Computed values

Crystal & Space group & Functional & Formation enthalpy [eV per atom] \\
\hline
rhombohedral In2Al5P7 & R3m, no. 160 & GAM & 0.00 \\
orthorhombic Ta2NbN3 & Amm2, no. 38 & SevenNet-0 (machine-learned potential) & -1.02 \\
trigonal Rb2LaScS4 & P-3m1, no. 164 & DFT (PBEsol) & -1.80 \\
PtNi2Al & I-4m2 & r2SCAN meta-GGA & -0.55 \\
tetragonal Cd6S3Se2Te & P-4m2, no. 115 & DFT-LDA & -0.55 \\
rhombohedral CdZn2In2O6 & R3m, no. 160 & SevenNet-0 (machine-learned potential) & -1.40 \\
cubic LaAgGaIn & F-43m, no. 216 & vdW-DF3-opt2 & -0.43 \\
trigonal Ga5Sb3N6As2 & P3m1, no. 156 & DFT (PBEsol) & 0.05 \\